Compound, Symmetry, Method, Remark, Result
B4AsN3, "P-43m, #215", PBEsol, -, G_VRH 236.3 GPa; Young's modulus E in the Hill approximation 548.2 GPa; mixing energy relative to BAs and BN in the F-43m structure 673.1 meV per atom; VRH Poisson's ratio 0.160; Vickers hardness (empirical model) 35.69 GPa; polycrystalline P-wave velocity 11.62 km s⁻¹
HfZrNi2Sn2, "R3m, #160", PET-OMat-S (machine-learned potential), -, G_VRH 74.03 GPa; Young's modulus E in the Hill approximation 184.4 GPa; C11 216.0 GPa; C12 69.30 GPa; C13 77.48 GPa; C33 207.5 GPa
IrCo6, "C2/m, #12", MACE-MPA-0 (machine-learned potential), -, G_VRH 113.1 GPa; Young's modulus E in the Hill approximation 288.7 GPa
Hf2ZrSi3O12, "P1, #1", SevenNet-0 (machine-learned potential), -, G_VRH 24.71 GPa; Young's modulus E in the Hill approximation 63.31 GPa; highest Γ-point phonon frequency of the simulation cell 1050 cm-1; mixing energy relative to HfSiO4 and ZrSiO4 in the P2 structure -0.659 meV per atom; VRH Poisson's ratio 0.281; polycrystalline P-wave velocity 4.446 km s⁻¹
L12 FeCu3, -, PBEsol, not the ground state, G_VRH 36.57 GPa; Young's modulus E in the Hill approximation 102.1 GPa; highest Γ-point phonon frequency of the simulation cell 254.0 cm-1; maximum local spin moment 2.552 μ_B; VRH Poisson's ratio 0.396
Al5GaPAs2Sb3, "Pm, #6", PET-OMat-S (machine-learned potential), -, G_VRH 33.90 GPa; Young's modulus E in the Hill approximation 84.87 GPa; highest Γ-point phonon frequency of the simulation cell 396.5 cm-1; mixing energy relative to Ga6PAs2Sb3 and Al6PAs2Sb3 in the Pm structure 9.848 meV per atom; VRH Poisson's ratio 0.252; Vickers hardness (empirical model) 5.119 GPa
In9AlGa2N12, "P31m, #157", PET-OMat-S (machine-learned potential), -, G_VRH 60.96 GPa; Young's modulus E in the Hill approximation 157.8 GPa; highest Γ-point phonon frequency of the simulation cell 670.9 cm-1; mixing energy relative to In3AlN4 and In3GaN4 in the P3m1 structure -1.187 meV per atom
HfTi3AuZn, "Cm, #8", PET-OMat-S (machine-learned potential), -, G_VRH 47.75 GPa; Young's modulus E in the Hill approximation 126.0 GPa; highest Γ-point phonon frequency of the simulation cell 271.3 cm-1; mixing energy relative to Hf4AuZn and Ti4AuZn in the C2/m structure 18.13 meV per atom
InBP2, "R3m, #160", MACE-MPA-0 (machine-learned potential), -, G_VRH 22.46 GPa; Young's modulus E in the Hill approximation 61.01 GPa; C11 84.30 GPa; C12 42.13 GPa; C13 76.16 GPa; C33 180.0 GPa
ScInN2, C2/m, PET-MAD-S 1.6+D3(BJ) (machine-learned potential), -, G_VRH 125.2 GPa; Young's modulus E in the Hill approximation 310.5 GPa
PbSi2N4, R3m, PET-MAD-S 1.6 (machine-learned potential), -, G_VRH 106.7 GPa; Young's modulus E in the Hill approximation 262.6 GPa; C11 391.8 GPa; C12 126.8 GPa; C13 57.87 GPa; C33 251.4 GPa
NbWSi4, C2/m, PET-OMat-S (machine-learned potential), -, G_VRH 146.4 GPa; Young's modulus E in the Hill approximation 349.5 GPa; VRH Poisson's ratio 0.193